AcHCl2 in P2_1/m, no. 11 by r2SCAN -> splitting of the top two valence bands 0.30 eV
Na5Li3Ti5O14 in P1 by r2SCAN -> splitting of the top two valence bands 0.02 eV
C13H16FNO in P2_1, no. 4 by r²SCAN+rVV10 -> splitting of the top two valence bands 0.00 eV
La2AgInS5 in Cmc2_1, no. 36 by r2SCAN -> splitting of the top two valence bands 0.13 eV
Na4CdU3N8 in R-3m, no. 166 by r2SCAN -> splitting of the top two valence bands 0.44 eV
Ba2ThF8 in I4/mmm, no. 139 by r2SCAN -> splitting of the top two valence bands 0.12 eV
CdTaSbO6 in P-31c, no. 163 by r2SCAN -> splitting of the top two valence bands 0.08 eV
NaMgSbCl6 in P-31c, no. 163 by r²SCAN+rVV10 -> splitting of the top two valence bands 0.00 eV
MgBe2N2 in P-3m1, no. 164 by r2SCAN -> splitting of the top two valence bands 0.00 eV
LiAgPdCl6 in P42nm by r2SCAN -> splitting of the top two valence bands 0.00 eV
CuAu-ordered CuAlSe2 in P-4m2, no. 115 by r²SCAN+rVV10 -> splitting of the top two valence bands 0.00 eV
CdBrCl in R3m, no. 160 by r²SCAN+rVV10 -> splitting of the top two valence bands 0.00 eV
RbNaBi2O4 in C2 by r2SCAN -> splitting of the top two valence bands 0.61 eV
K2Mg3O4 in C2/c by r2SCAN -> splitting of the top two valence bands 0.00 eV
C16H14O2 in P2_1, no. 4 by r²SCAN+rVV10 -> splitting of the top two valence bands 0.00 eV
Ga2Si2O7 in P2_1/c, no. 14 by r2SCAN -> splitting of the top two valence bands 0.00 eV